Computed values

Calculations on a V_Mo^0 center in tetragonal Ni2PtMo (I4/mmm) (32-atom simulation cell) with HSE06 yield an electronic density of states near the Fermi level (within about 0.4 eV) of 0.518 states/eV per atom.

With r²SCAN, we obtain for a V_In^0 center (site 4 of 5) in trigonal AlIn5N6 (P3m1) (36-atom simulation cell) a mean outward relaxation of the nearest neighbours around the defect of 0.205 Å and a largest displacement of a host atom of 0.225 Å.

With LDA, we obtain for the orthorhombic AuPtNb (001) surface (Cmcm) (film 4.6 angstroms in thickness) a vacuum work function of 5.18 eV.

Calculations on Sc6Pd2GaSn3 (I4mm) with SevenNet-l3i5 (machine-learned potential) yield a max. Γ phonon freq. (computed cell) of 227.2 cm⁻¹ and a formation energy referenced to the P4/mmm phases of Sc3PdGa2 and Sc3PdSn2 of -3.424 meV atom⁻¹.

With WC, we obtain for tetragonal Ag3Pt2 (I4/mmm) an electronic density of states near the Fermi level (within about 0.2 eV) of 0.499 states/eV per atom.

With r²SCAN, we obtain for orthorhombic EuI2 (Pnma) a magnetization M of 2.33 μB per atom.

Calculations on the tetragonal Pd5ZrCa4 (110) surface (P4/mmm) (film 9.7 angstroms in thickness) with HSE06 (remark: doubtful) yield an electronic density of states near the Fermi level (within about 0.2 eV) of 0.452 states/eV per atom.

Calculations on monoclinic Sc4Y3GdO12 (Pm) with PBEsol+SOC yield a max. atomic spin moment m_s of 6.739 μ_B, a magnitude of the largest atomic orbital magnetic moment of 0.017 μ_B and a formation energy referenced to the Pnma phases of GdScO3 and YScO3 of 0.341 meV atom⁻¹.